Calculated properties

| Formula | Space group | Method | Enthalpy of formation [eV/atom] | lab value |
|---|---|---|---|---|
| BiDy$_3$O$_7$ | Cmcm, #63 | r2SCAN | -3.01 | - |
| xenotime-type LaPO$_4$ | - | r2SCAN | -3.26 | LaPO4 (monoclinic, P21/c): formation enthalpy = -1912.5 kJ/mol (298 K) |
| Ba2Bi2CuZnF14 | C2/c | r2SCAN | -2.94 | - |
| YLa$_4$Sb$_5$ | I4/m, #87 | r²SCAN+rVV10 | -1.48 | - |